Task: estimate the RPBE//rev-vdW-DF2 result for the carbon-depositing step CHC* → CH* + C* on the (110) face of molybdenum (remark: not checked against measurements).
Answer: reaction energy E_rxn, non-interacting separate adsorbates 0.10 eV

Q: What does hybrid DFT (HSE06) give for oxygen vacancy with incorporated nitrogen near the interface between amorphous HfO2 and the amorphous In3GaZn2O8 beneath it (0.1 Å into the a-HfO2 from interface 1) (remark: one site in one model; a lower structure may be missing; not checked against measurements)?
A: The N binding energy at fixed charge state q = +2 (free-atom reference, positive = bound) is 1.30 eV and the binding energy Eb referenced to an isolated N atom, positive for a bound state, for the Fermi level at the conduction band minimum of amorphous In3GaZn2O8 is 3.39 eV.

Q: What does CCSD(T)//ωB97X-D3(BJ) give for dissociative electron attachment to gas-phase MoCl2Br yielding MoCl2⁻ + Br (remark: not checked against measurements)?
A: The minimum energy thermochemically required for the reaction at 0 K is 0.86 eV.

Task: estimate the TASK on r2SCAN geometries result for Bi-doped Ge (Fd-3m, 3.4×10²⁰ cm⁻³, 0.781 at.% substitutional Bi) (periodic dopants in charge state q = 0, undoped lattice parameters from r2SCAN, w/o SOC, CB edge taken as Ec(L)) (remark: not checked against measurements; the sampled k-points may miss some valleys).
Answer: height of the Fermi level above the conduction band bottom 0.275 eV

Task: estimate the r2SCAN ΔSCF on r2SCAN+rVV10 geometries result for a surface O atom (bonded to Si, and to Si of the adsorbate; 0.8 Å below the adsorbate-free surface's top heavy atom) beside reacted SiH2I2 (split into HI2Si (on O) and H (on Si)) on amorphous SiO2 after drying, with 1.4 free OH/nm² and exposed, strained Si centers (at a coverage of 0.69/nm²) (remark: its lab check passed, but had no case like this; one small patch, and a learned potential made the glass; the surface is metastable, as it has a lower form; other products may be lower).
Answer: binding energy Eb of the oxygen 1s level with respect to the vacuum level of the surface without adsorbates (calibrated to one measured line) 537.84 eV, O 1s binding energy shift relative to the substrate peak -0.33 eV, initial-state contribution to the O 1s core-level shift relative to the substrate peak 0.04 eV and final-state (screening) contribution to the O 1s binding energy shift from the substrate line -0.37 eV

Q: What does hybrid DFT (HSE06) give for the Ca_{Nb} defect in ζ-niobium pentoxide (remark: a charge may not be stable)?
A: The no-phonon line energy for electron trapping by the defect in charge state -2 is 2.81 eV, the relaxation energy E_rel (electron capture, initial charge -2) is 1.86 eV, the average phonon energy for electron capture in charge state -2 is 57 meV, the lower limit on the Huang–Rhys factor for electron capture by a center of charge -2 is 32.6, the classical NMP barrier (e⁻ capture, initial charge state -2) is 0.12 eV and the peak photon energy emitted if electron capture by the -2 charge state is radiative is 0.95 eV.

Q: What does HSE06 on r2SCAN+rVV10 geometries give for zinc blende Al0.67Sc0.33N with Mg on 2.08% of the cation sites and Hf on 2.08% of the cation sites (stress-free, one quasi-random Al30Sc16HfMgN48 cell) (remark: not checked against measurements)?
A: The valence band top measured from that of the wurtzite phase, using anion alignment is 0.01 eV and the conduction band minimum relative to that of the wurtzite phase, anion-aligned is -0.85 eV.

Task: estimate the r2SCAN-D4//ωB97X-D3(BJ) result for the gas-phase ligand exchange TiF4 + SiH2Cl2 → TiHF3 + SiHCl2F (remark: not checked against measurements).
Answer: ΔH_rxn at 298 K 64.1 kJ mol⁻¹

Q: What does r2SCAN+rVV10 give for orthorhombic Pca2_1 ZrO2 with Ga and Sc on 3.12% and 3.12% of the cation sites and compensating V_O on 1.56% of the O sites (zero pressure, one Zr30GaScO63 SQS)?
A: The Bader charge of Ga (average) is 1.99 e, the Bader charge of Zr (average) is 2.69 e, the Bader charge of Sc (average) is 2.13 e and the Bader charge of O (average) is -1.34 e.

Q: What does DFT (r2SCAN) give for an O atom (bonded to 1 Ga and 3 Zn; 2.98 Å from the defect) at an O vacancy holding two H (charge 0; as two H on metals; the missing O was bonded to 3 In and 1 Zn; nearest metals Zn at 1.9 Å, In at 2.2 Å, In at 2.2 Å, In at 2.3 Å and Zn at 3.0 Å) in amorphous InGaZnO4 (remark: such values missed their lab check; a learned potential made the glass; the sign means little, as η is near 1)?
A: The oxygen-17 quadrupolar coupling C_Q is -2.01 MHz and the asymmetry parameter of the nuclear quadrupole interaction is 0.93.

Task: estimate the HISS result for the Ge_{Si} defect in β-silicon nitride (P63/m, No. 176) (M_tot = 0 μ_B at q = 0, M_tot = 1 μ_B at q = -1) (remark: one charge is never the lowest (negative U); from an extrapolated curve; such values missed their lab check).
Answer: relaxation energy in charge state -1, from the equilibrium geometry of charge state 0 1.50 eV and Huang–Rhys factor in charge state -1, starting from the geometry of charge state 0 31

Q: What does DFT (LDA) give for polar orthorhombic (Pca21) ZrO2 with Ti on 6.25% of the cation sites ((111) film at +3% biaxial strain, one quasi-random Zr30Ti2O64 cell, uniform polarization reversal through the tetragonal structure) (remark: not checked against measurements; the polar phase is strongly distorted)?
A: The barrier height for polarization switching is 22.1 meV per formula unit, the energy of the switched state relative to the initial state, with the dopant sites unchanged is 9.8 meV per formula unit and the switched charge density along c divided by two (Ps) is 44.1 μC/cm2.

Q: What does r2SCAN with HSE06 band edges give for the H_{N} defect in Al3YN4 (Cm, No. 8) (ordered alloy, 2a site coordinated by 2 Al and 2 Y at an average distance of 1.99 Å, under the growth conditions most favorable for this defect, Δμ_H = -0.71 eV and Δμ_N = -2.89 eV relative to the elemental phases) (remark: the host itself is unstable; the chemical potentials are unsure; not checked against measurements)?
A: The E_form at the VBM (q = +2) is -4.02 eV, the E_form at the VBM (q = +1) is -2.02 eV, the E_form at the VBM (q = 0) is 0.54 eV, the E_form at the VBM (q = -1) is 4.48 eV, the E_form at the VBM (q = -2) is 8.75 eV and the formation energy (EF = Eg/2) is -0.31 eV.

Task: estimate the DFT (PBEsol) result for niobium nitride (NbN) (Fm-3m, No. 225) ((111)[11-2] shear loading, all other σij = 0) (remark: in r2SCAN the structure is unstable, or nearly so, even before it's strained).
Answer: τ_true at shear strain γ = 11.4% 12.6 GPa, τ_true at shear strain γ = 12.2% 11.9 GPa and τ_true at shear strain γ = 14% 12.2 GPa

Q: What does HISS give for an interstitial N2 molecule in amorphous In-Ga-Zn oxide (In:Ga:Zn = 10:1:1) (at a site beside a void where it rests at charge 0 as an N2 molecule, with N bonded to In at 2.64 Å, and N bonded to In at 2.47 Å, Fermi level at the conduction band minimum, against N2 gas) (remark: a learned potential made the glass; not checked against measurements; without dispersion; one site in one model; includes a lasting rearrangement of the glass)?
A: The E^f (q = 0) is 1.67 eV.

Q: What does HSE06 ΔSCF give for a Si atom (bonded to 3 O at 1.60 to 1.63 Å and 1 N at 1.70 Å; 3.0 Å from the defect's centre; 0.9 Å into the amorphous Si4O5N2 from the interface) at an N vacancy (charge -1; 3.0 Å into the amorphous Si4O5N2 from the interface) in a stack of Si(001) with an overlayer of Si4O5N2 (remark: atoms' shifts narrowly missed their lab check; one small model of the interface; atoms move off their sites; the frozen core made Si's shifts 12% too large in test molecules; includes this model's interface dipole)?
A: The ΔBE(Si 2p) vs. the interior mean of defect-free Si is 2.64 eV.